Calculated properties

compound, system, method, remark, result
W(110) with 3.5×10¹⁴ O/cm² on its terrace, "etch step *WO + *O → WO2(g) (the W is an adatom, and takes O from the terrace), 1.13 nm² cell", rev-vdW-DF2//r2SCAN+rVV10, not checked against measurements, "activation barrier 0.52 eV; reverse barrier (from an intermediate) 0.33 eV; overall barrier (largest rise from any state to a later one, desorption included) 5.92 eV"
gas-phase reaction InH₂F⁻ → InH₂ + F⁻, -, ωB97M-V//ωB97X-D3(BJ), not checked against measurements, dissociation energy at 0 K 2.61 eV